DFT results

When the gas-phase dissociative ionization e⁻ + GaMe2Et → GaMeEt + CH3⁺ + 2 e⁻ is calculated with CCSD(T)//ωB97X-D3(BJ) (remark: not checked against measurements), the thermochemical threshold energy at 0 K is 13.06 eV. When the gas-phase DEA channel Fe(OH)2 + e⁻ → Fe(OH)⁻ + OH is calculated with PBE0-D3(BJ)//ωB97X-D3(BJ) (remark: not checked against measurements), the thermochemical threshold energy at 0 K is 3.35 eV. When the ionizing collision of an electron with a free SnF3Br molecule producing SnF2Br + F⁺ + 2e is calculated with B2GP-PLYP-D3(BJ)//ωB97X-D3(BJ) (remark: not checked against measurements), the thermochemical threshold energy at 0 K is 21.87 eV. We ran r²SCAN-D4//ωB97X-D3(BJ) on the gas-phase dissociative electron attachment e⁻ + HfCpH → HfCp + H⁻ (remark: not checked against measurements; a ground state's spin is unsure; a structure keeps a stray imaginary mode) and found that its thermochemical threshold energy at 0 K is 2.42 eV. When the ionizing collision of an electron with a free GeH2(SiH3) molecule producing GeH(SiH3) + H⁺ + 2e is calculated with ωB97M-V//ωB97X-D3(BJ) (remark: not checked against measurements), the thermochemical threshold energy at 0 K is 15.94 eV. When the gas-phase ion-pair formation e⁻ + IrHF → IrH⁺ + F⁻ + e⁻ is calculated with r²SCAN-D4//ωB97X-D3(BJ) (remark: not checked against measurements; a ground state's spin is unsure), the thermochemical threshold energy at 0 K is 9.61 eV. When the gas-phase dissociative electron attachment e⁻ + Ti(OtBu) → Ti + OtBu⁻ is calculated with PBE0-D3(BJ)//ωB97X-D3(BJ) (remark: not checked against measurements; a ground state's spin is unsure), the thermochemical threshold energy at 0 K is 2.39 eV. We ran ωB97M-V//ωB97X-D3(BJ) on the gas-phase dissociative ionization e⁻ + ZnMeF → ZnMe⁺ + F + 2 e⁻ (remark: not checked against measurements) and found that its thermochemical threshold energy at 0 K is 12.78 eV. When the dissociative attachment process e + AlH2(SiH3) → H⁻ + AlH(SiH3) in the gas phase is calculated with r²SCAN-D4//ωB97X-D3(BJ) (remark: not checked against measurements), the thermochemical threshold energy at 0 K is 2.65 eV. We ran r²SCAN-D4//ωB97X-D3(BJ) on the electron-induced cleavage of a free HfF4(AsH3) molecule into neutral HfF4, the AsH3⁺ fragment ion and 2 outgoing electrons (remark: not checked against measurements) and found that its thermochemical threshold energy at 0 K is 10.02 eV. We ran CCSD(T)//ωB97X-D3(BJ) on the gas-phase dissociative ionization e⁻ + TaCl3(NH2) → TaCl3⁺ + NH2 + 2 e⁻ (remark: not checked against measurements) and found that its thermochemical threshold energy at 0 K is 11.60 eV. When the dipolar dissociation (DD) channel e⁻ + MoF4(NH2) → F⁻ + [MoF3(NH2)]⁺ + e⁻ (gas phase) is calculated with PBE0-D3(BJ)//ωB97X-D3(BJ) (remark: not checked against measurements), the thermochemical threshold energy at 0 K is 9.41 eV. We ran PBE0-D3(BJ)//ωB97X-D3(BJ) on the gas-phase dissociative ionization e⁻ + W(C2Me2)(CO)4 → W(CO)4⁺ + MeC≡CMe + 2 e⁻ (C2Me2: 2-butyne) (remark: not checked against measurements) and found that its thermochemical threshold energy at 0 K is 10.76 eV. We ran CCSD(T)//ωB97X-D3(BJ) on neutral loss of NH2 on electron ionization of gaseous MoF5(NH2) (products: MoF5⁺ + NH2 + 2 e⁻) (remark: not checked against measurements; some of this molecule's thresholds have a large triples correction) and found that its thermochemical threshold energy at 0 K is 12.38 eV. When the gas-phase DEA channel Nb(NH2)2 + e⁻ → Nb(NH2)⁻ + NH2 is calculated with r²SCAN-D4//ωB97X-D3(BJ) (remark: not checked against measurements), the thermochemical threshold energy at 0 K is 3.45 eV. When the gas-phase dissociative electron attachment e⁻ + MoMeF2 → MoMeF + F⁻ is calculated with B2GP-PLYP-D3(BJ)//ωB97X-D3(BJ) (remark: not checked against measurements), the thermochemical threshold energy at 0 K is 2.09 eV. When the gas-phase dissociative electron attachment e⁻ + Me2O → OCH3⁻ + CH3 (parent molecule: dimethyl ether) is calculated with PBE0-D3(BJ)//ωB97X-D3(BJ) (remark: not checked against measurements), the thermochemical threshold energy at 0 K is 1.98 eV. When the gas-phase dissociative ionization e⁻ + W(iPr)Cl5 → W(iPr)Cl4⁺ + Cl + 2 e⁻ is calculated with B2GP-PLYP-D3(BJ)//ωB97X-D3(BJ) (remark: not checked against measurements; a ground state's spin is unsure), the thermochemical threshold energy at 0 K is 9.90 eV. We ran r²SCAN-D4//ωB97X-D3(BJ) on the gas-phase dissociative electron attachment e⁻ + Ga(NCO)3 → Ga(NCO)2 + NCO⁻ (remark: not checked against measurements) and found that its thermochemical threshold energy at 0 K is 0.66 eV. When the gas-phase dissociative ionization e⁻ + Ta(iPr)Cl4 → TaCl4⁺ + iPr + 2 e⁻ is calculated with B2GP-PLYP-D3(BJ)//ωB97X-D3(BJ) (remark: not checked against measurements), the thermochemical threshold energy at 0 K is 9.25 eV. We ran ωB97M-V//ωB97X-D3(BJ) on the gas-phase ion-pair formation e⁻ + Rh(acac)(chd) → Rh(acac)⁻ + chd⁺ + e⁻ (acac: acetylacetonato, chd: 1,3-cyclohexadiene) (remark: not checked against measurements; the double hybrid and the other functionals disagree; a ground state's spin is unsure; spin-contaminated) and found that its thermochemical threshold energy at 0 K is 10.33 eV. We ran r²SCAN-D4//ωB97X-D3(BJ) on Cl-atom loss on electron ionization of gaseous GeClI3 (products: GeI3⁺ + Cl + 2 e⁻) (remark: not checked against measurements) and found that its thermochemical threshold energy at 0 K is 11.05 eV. We ran ωB97M-V//ωB97X-D3(BJ) on the electron-induced cleavage of a free Al(GeH3)Cl2 molecule into neutral AlCl2, the GeH3⁺ fragment ion and 2 outgoing electrons (remark: not checked against measurements) and found that its thermochemical threshold energy at 0 K is 10.87 eV. We ran ωB97M-V//ωB97X-D3(BJ) on the gas-phase dissociative ionization e⁻ + IrCp(CO)(NCMe) → Ir(CO)(NCMe) + Cp⁺ + 2 e⁻ (NCMe: acetonitrile) (remark: not checked against measurements) and found that its thermochemical threshold energy at 0 K is 11.37 eV. We ran B2GP-PLYP-D3(BJ)//ωB97X-D3(BJ) on the gas-phase ion-pair formation e⁻ + AlCl(NHtBu) → AlCl⁻ + NHtBu⁺ (rearranged) + e⁻ (remark: not checked against measurements) and found that its thermochemical threshold energy at 0 K is 7.11 eV. When the dissociative attachment process e + CrOF2 → O⁻ + CrF2 in the gas phase is calculated with r²SCAN-D4//ωB97X-D3(BJ) (remark: not checked against measurements), the thermochemical threshold energy at 0 K is 3.91 eV. We ran B2GP-PLYP-D3(BJ)//ωB97X-D3(BJ) on the electron-induced dipolar dissociation of gaseous Ti(SiH3)Cl3 into Cl⁻ and rearranged Ti(SiH3)Cl2⁺ (remark: not checked against measurements) and found that its thermochemical threshold energy at 0 K is 8.67 eV. We ran B2GP-PLYP-D3(BJ)//ωB97X-D3(BJ) on the ionizing collision of an electron with a free MoF(NH2) molecule producing Mo(NH2) + F⁺ + 2e (remark: not checked against measurements; a structure keeps a stray imaginary mode) and found that its thermochemical threshold energy at 0 K is 22.99 eV. When the gas-phase dissociative ionization e⁻ + BeF → Be + F⁺ + 2 e⁻ is calculated with ωB97M-V//ωB97X-D3(BJ) (remark: not checked against measurements), the thermochemical threshold energy at 0 K is 23.11 eV. When the dissociative attachment process e + IrOI → O⁻ + IrI in the gas phase is calculated with r²SCAN-D4//ωB97X-D3(BJ) (remark: not checked against measurements; a ground state's spin is unsure), the thermochemical threshold energy at 0 K is 3.79 eV. When the gas-phase dissociative ionization e⁻ + Hmmp → (CH3)2COH⁺ + CH2OMe + 2 e⁻ (parent molecule: 1-methoxy-2-methyl-2-propanol) is calculated with ωB97M-V//ωB97X-D3(BJ), the thermochemical threshold energy at 0 K is 9.56 eV. We ran r²SCAN-D4//ωB97X-D3(BJ) on the gas-phase dissociative ionization e⁻ + Mo(NtBu)H2 → Mo(NtBu)H + H⁺ + 2 e⁻ (remark: not checked against measurements) and found that its thermochemical threshold energy at 0 K is 16.35 eV.